DFT results

revPBE predicts that an ultrathin sheet of CuCoSeTe (remark: doubtful: it includes the strain energy of another functional's geometry) has a heat of formation of -0.1 eV atom⁻¹. GGA-PBE predicts that K2CdCoP2 (space group Cmce) has a V/N of 24 Å³ per atom. SCAN gives Mg3As2 (space group Pn-3m) (+1.6% biaxial strain in the (001) plane) a strain energy per atom of 3.959 meV per atom and an avg. in-plane stress (+ = tension) of 1.731 GPa. GGA-PBEsol gives Ni a N(E) within ~0.2 eV of EF of 1.721 states/eV per atom, an average electron speed at the Fermi level of 2.774 10⁵ m/s, a spin polarisation of the electronic states near the Fermi level of -79.17 % and a highest spin magnetic moment among all atomic sites of 0.654 μB. Experimentally, Ni (Fm-3m) has an ordered moment of 0.6 μB (fcc, for Ni, 0 K, neutron diffraction). MACE-MPA-0 (machine-learned potential) gives Sn5Ge3Pb4 (space group P3m1, trigonal) a minimum optical phonon frequency ω_min at the Γ point (imaginary modes negative) of 14.71 1/cm. GGA-PBEsol predicts that Mg2CdPb (space group F-43m) (on the lattice of Li2CdPb) has a N(E) within ~0.2 eV of EF of 0.366 states/eV per atom. BLYP predicts that TiW3Si8 (space group Immm, orthorhombic) (remark: doubtful: the average over energy may be far from the value at the Fermi level itself, and can even change the other way) has a N(E) within ~0.4 eV of EF of 0.263 states/eV per atom. PET-OMat-S (machine-learned potential) gives NaYNi4Si2 (space group P-6m2) (remark: without LO-TO splitting) a highest Γ-point phonon frequency of 381 1/cm. GGA-PBEsol predicts that MoB (space group Cmcm, orthorhombic) (cell parameters taken from CrB) has a nearest-neighbor distance averaged over all atoms of 1.942 Å and a mean bond length between the Mo site and its 7 nearest neighbours of 2.176 Å. r²SCAN gives VO2 (space group Fd-3m) a N(E) within ~0.4 eV of EF of 0.546 states/eV per atom, a spin polarisation of the electronic states near the Fermi level of 87.53 %, a C11 of 115.9 GPa, a C12 of 118.2 GPa, a C44 of 24.27 GPa and a highest spin magnetic moment among all atomic sites of 1.030 μB. rSCAN predicts that an ultrathin sheet of FeCoO4 has a total magnetic moment per atom of 0.5 μB/atom. LDA gives MoP (space group P6_3/mmc, hexagonal) (initial structure: NiAs type) (remark: doubtful: it includes the strain energy of another functional's geometry) a ΔE relative to the WC-type structure of 55.80 meV per atom. HSE06 predicts that an ultrathin sheet of BiSbSe2Te (uniaxial strain of +4% parallel to the shortest primitive vector) (remark: doubtful) has a conduction band minimum below the vacuum level of 4.9 eV. PET-OMat-S (machine-learned potential) predicts that TaTiSi2 (space group Pmc2_1, orthorhombic) has a minimum optical phonon frequency ω_min at the Γ point (imaginary modes negative) of 116.0 1/cm. SevenNet-0 (machine-learned potential) gives Ti5Cr2N7 (space group C2/m, monoclinic) (C2/m site ordering, fraction of unlike pairs = 38%) a minimum optical phonon frequency ω_min at the Γ point (imaginary modes negative) of 82.29 1/cm. LDA gives Ga4S3Te3 (space group Immm, orthorhombic) a V/N of 21 Å³ per atom. r²SCAN gives ZrNb5N6 (space group Cmmm) (at 6 GPa) an a-axis lattice constant of 4.394 Å, a b lattice parameter of 13.29 Å, a c lattice constant of 4.423 Å, a ρ of 8.224 g/cm³, a nearest-neighbor distance averaged over all atoms of 2.176 Å and a minimum first-shell coordination distance d_min of N of 2.150 Å. PBE0@PBE gives CdZnTe2 (space group P3m1) (-1.5% uniaxial strain along [11-20]) a calculated Eg (direct) of 2.228 eV. GGA-PBE gives LiH2OCl (space group Cmcm, orthorhombic) ((100)-plane biaxial strain: +1.5%, cell clamped out of plane) a strain energy per atom of 0.994 meV per atom and an avg. in-plane stress (+ = tension) of 0.893 GPa. AM05 predicts that InAlN2 (space group P3m1, trigonal) has a heat of formation of -0.7 eV atom⁻¹. GGA-PBE predicts that eta2-AlCu (under uniaxial strain of +4.5% in the [001] direction) has a N(E) within ~0.2 eV of EF of 0.215 states/eV per atom, a strain energy per atom of 13.46 meV per atom and a uniaxial stress (tension positive) of 6.586 GPa. GGA-PBEsol predicts that In2GaAlN4 (space group Pm, monoclinic) has a minimum optical phonon frequency ω_min at the Γ point (imaginary modes negative) of 92.61 1/cm. LDA gives MgZnO2 (space group P-4m2, tetragonal) a static dielectric constant ε0 of 7. LDA gives MgLaLuO4 (space group I4mm) (remark: doubtful) a hole effective mass mh* harmonically averaged over directions of 1.955 m0.